Simulation summary

r2SCAN meta-GGA predicts that tetragonal Ti2Ag intermetallic in I4/mmm (-0.75% uniaxial deformation along [100]) has a lattice constant c of 11.93 Å, a density of 6.613 g/cm³, a mean distance to the nearest neighbour of 2.831 Å, a shortest distance from Ag to its first shell of neighbours of 2.911 Å, a longest distance from Ag to its first shell of neighbours of 2.935 Å and a mean transverse strain of 0.258 %. In the lab, unstrained Ti2Ag (MoSi2 type (C11b), I4/mmm) shows c = 11.82 Å.
r2SCAN meta-GGA gives gamma-molybdenum monocarbide in P-6m2 (+2% uniaxial deformation along [1-100]) a lattice constant c of 2.810 Å, a density of 8.569 g/cm³, a mean distance to the nearest neighbour of 2.195 Å, a shortest distance from C to its first shell of neighbours of 2.195 Å, a longest distance from C to its first shell of neighbours of 2.211 Å and a mean transverse strain of -0.394 %. When unstrained MoC (simple hexagonal, P-6m2) is measured, a = 2.9, c = 2.81 Å. When unstrained MoC (γ, hexagonal, P-6m2) is measured, the density is 8.7 g/cm³.
r2SCAN meta-GGA predicts that Pd5AuCd2 in I4/mmm (remark: doubtful) has a lattice constant c of 7.411 Å.
r2SCAN+D3(BJ) gives Ga4Se3S in P63mc (+1.2% uniaxial strain along [1-100]) (remark: doubtful) a lattice constant c of 31.78 Å.
r2SCAN meta-GGA gives rhombohedral Sc4Ir3 intermetallic in R-3m (+0.5% uniaxial deformation along [11-20]) a lattice constant c of 22.04 Å, a density of 9.640 g/cm³, a mean distance to the nearest neighbour of 2.743 Å, a shortest distance from Ir to its first shell of neighbours of 2.733 Å, a longest distance from Ir to its first shell of neighbours of 2.796 Å and a mean transverse strain of -0.175 %.
r2SCAN meta-GGA predicts that rhombohedral ordered Mg0.4Zn0.6S0.2Se0.8 in R3m (under biaxial strain of -1.5% in the (10-10) plane) has a lattice constant c of 49.02 Å, a density of 4.282 g/cm³, a mean distance to the nearest neighbour of 2.431 Å, a shortest distance from Zn to its first shell of neighbours of 2.320 Å, a longest distance from Zn to its first shell of neighbours of 2.466 Å and a strain normal to the (10-10) plane of 1.363 %.
r2SCAN meta-GGA gives tetragonal Pb4SnS4Te in I4mm (+1% uniaxial deformation along [100]) a lattice constant c of 31.86 Å, a density of 6.903 g/cm³, a mean distance to the nearest neighbour of 2.829 Å, a shortest distance from Te to its first shell of neighbours of 3.147 Å, a longest distance from Te to its first shell of neighbours of 3.202 Å and a mean transverse strain of -0.350 %.
r2SCAN meta-GGA gives Ti4MoCu3 in P4/mmm (-0.8% uniaxial strain along [100]) a lattice constant c of 12.11 Å, a density of 6.712 g/cm³, a mean distance to the nearest neighbour of 2.672 Å, a shortest distance from Cu to its first shell of neighbours of 2.662 Å, a longest distance from Cu to its first shell of neighbours of 3.142 Å and a mean transverse strain of 0.295 %.
r2SCAN meta-GGA predicts that tetragonal YZnSn2 intermetallic in P4/nmm (+1.2% uniaxial deformation along [100]) has a lattice constant c of 9.851 Å, a density of 6.959 g/cm³, a mean distance to the nearest neighbour of 2.953 Å, a shortest distance from Zn to its first shell of neighbours of 2.787 Å, a longest distance from Zn to its first shell of neighbours of 3.297 Å and a mean transverse strain of -0.362 %.
r2SCAN meta-GGA gives tetragonal Sc3Ni2Ag intermetallic in P4/mmm (under biaxial strain of +1.2% in the (100) plane) a lattice constant c of 10.14 Å, a density of 5.775 g/cm³, a mean distance to the nearest neighbour of 2.778 Å, a shortest distance from Ag to its first shell of neighbours of 2.993 Å, a longest distance from Ag to its first shell of neighbours of 3.493 Å and a strain normal to the (100) plane of -1.268 %.
r2SCAN meta-GGA gives rhombohedral potassium palladium fluoride KPdF6 in R-3m (-1.2% uniaxial deformation along [1-100]) a lattice constant c of 7.202 Å, a density of 3.796 g/cm³, a mean distance to the nearest neighbour of 1.987 Å, a shortest distance from K to its first shell of neighbours of 2.716 Å, a longest distance from K to its first shell of neighbours of 2.911 Å and a mean transverse strain of 0.332 %.
DFT (PBEsol) predicts that rhombohedral Zr2OsCo intermetallic in R-3m (under biaxial strain of -1.5% in the (110) plane) (remark: not the ground state) has a lattice constant c of 11.16 Å, a density of 11.03 g/cm³, a mean distance to the nearest neighbour of 2.736 Å, a shortest distance from Os to its first shell of neighbours of 2.738 Å, a longest distance from Os to its first shell of neighbours of 2.790 Å and a strain normal to the (110) plane of 1.555 %.